Computed values

According to PBEsol, Si: silicon with 3 B and 1 Ga added, and 3 Si removed, structure f6c3f0 has an energy from the start of -0.42 eV.